A neutral vacancy on the Mn sublattice in MnRbCl2Br (I4/mcm) (40-atom cell) was studied in r2SCAN, where its mean outward relaxation of the nearest neighbours around the defect equals 0.162 angstrom and its maximum atomic displacement in the host lattice equals 0.362 angstrom.

A neutral Mn vacancy in TaMnIr2 (P4/mmm) (32-atom cell) was studied in PBEsol, where its mean outward relaxation of the nearest neighbours around the defect equals -0.017 angstrom and its maximum atomic displacement in the host lattice equals 0.083 angstrom.

A neutral Mo vacancy (site 4 of 4) in NbMo15 (Pm-3m) (32-atom cell) was studied in r2SCAN, where its mean outward relaxation of the nearest neighbours around the defect equals -0.018 angstrom and its maximum atomic displacement in the host lattice equals 0.067 angstrom.

Within r2SCAN, a neutral Cl vacancy in Cs2PbCl6 (P-3) (27-atom cell) is found to have a mean outward relaxation of the nearest neighbours around the defect of 0.181 angstrom and a maximum atomic displacement in the host lattice of 0.264 angstrom.